r2SCAN+rVV10 with HSE06 band edges predicts that I-42m Cu2CdSnTe4(101) on I41/a NbO2(100) has a ΔEv (Cu2CdSnTe4 relative to NbO2) of 0.622 eV and a ΔEc (Cu2CdSnTe4 relative to NbO2) of -0.383 eV.
r2SCAN+rVV10 with HSE06 band edges predicts that F-43m SiC(110) on Pa-3 PtAs2(110), fit 2 has a ΔEv (SiC relative to PtAs2) of -0.768 eV and a ΔEc (SiC relative to PtAs2) of 0.741 eV.
r2SCAN+rVV10 with HSE06 band edges gives BiPO4(0001) on trigonal La2O3(0001) a ΔEv (BiPO4 relative to La2O3) of -0.778 eV and a ΔEc (BiPO4 relative to La2O3) of -0.965 eV.
When the interface of GaN with CaO is measured, the valence band offset is 1 eV (GaN's edge is the higher, film, XPS) and the conduction band offset is 2.5 eV (CaO's edge is the higher, film, XPS). r2SCAN+rVV10 with HSE06 band edges predicts that CaO(100) on cubic GaN(110) has a ΔEv (CaO relative to GaN) of -0.647 eV and a ΔEc (CaO relative to GaN) of 1.66 eV.